Computed values

Within DD-r2SCANH, cubic Ba2CrNbO6 [Fm-3m, cubic] (remark: not the ground state) is found to have a theoretical E_gap of 3.45 eV.